Computed values

Crystal & Space group & Case & Method & Remark & Result \\
\hline
CuMgVO4 & Cmcm & Fe_Mg & DFT-HSE06 & - & (+/0) CTL above the VBM 0.70 eV; (+/0) CTL below the CBM 1.94 eV; (0/-) CTL above the VBM 2.32 eV; (0/-) CTL below the CBM 0.32 eV \\
kyawthuite (bismuth antimonate) & - & Va_Sb & DFT-HSE06 & - & (2-/3-) CTL above the VBM 2.03 eV; (2-/3-) CTL below the CBM 2.27 eV; (3-/5-) CTL above the VBM 2.89 eV; (3-/5-) CTL below the CBM 1.41 eV \\
Cu3In2GaSe6 & C2 & Sn_In, Wyckoff position 2b at (0, 0.75, 0.5) & r²SCAN with HSE06 band edges & - & (+/0) CTL above the VBM 0.94 eV; (+/0) CTL below the CBM 0.01 eV \\
vanadia & C2/m & Si_V & DFT-HSE06 & - & (2+/+) CTL above the VBM 1.27 eV; (2+/+) CTL below the CBM 1.86 eV; (+/0) CTL above the VBM 1.77 eV; (+/0) CTL below the CBM 1.37 eV; (0/-) CTL above the VBM 1.98 eV; (0/-) CTL below the CBM 1.16 eV \\
cubic dysprosium(III) oxide & - & Mo_i & r²SCAN with HSE06 band edges & further charges may be stable; 4f levels left out & (3+/2+) CTL above the VBM 2.88 eV; (3+/2+) CTL below the CBM 2.60 eV; (2+/+) CTL above the VBM 3.12 eV; (2+/+) CTL below the CBM 2.37 eV; (+/0) CTL above the VBM 4.15 eV; (+/0) CTL below the CBM 1.33 eV \\
SrCaNF & R3m & N on F's site & r²SCAN with HSE06 band edges & further charges may be stable & (-/2-) CTL above the VBM 1.30 eV; (-/2-) CTL below the CBM 1.55 eV \\
SrZn2(AsO4)2 & P21/c & Va_As, atomic position 4e: 0.45, 0.7, 0.06 & r²SCAN with HSE06 band edges & - & (3-/5-) CTL above the VBM 4.82 eV; (3-/5-) CTL below the CBM 0.25 eV \\
BaZnAsF & P4/nmm & K_Ba & DFT-HSE06 & - & (0/-) CTL above the VBM 0.04 eV; (0/-) CTL below the CBM 0.97 eV \\